Task: estimate the MACE-MPA-0 (machine-learned potential) result for Sn3Ge3P7N (P-6).
Answer: volume 26.8 Å³/atom